DFT results

Calculations on ordered CsGeCl1.5I1.5 in #115 with DFT (PBE) yield a lowest Γ-point phonon frequency excluding acoustic modes (imaginary reported as negative) of -181.0 cm^-1. With DFT (PBEsol), we obtain for Li2BiNbO6 in R-3 a lowest Γ-point phonon frequency excluding acoustic modes (imaginary reported as negative) of 123.6 cm^-1.